{"compound": "MoN", "space_group": "P63/mmc", "method": "DFT-PBEsol", "300 K nanowire resistivity for a square cross section 8 nm on a side [uOhm cm]": 16.8}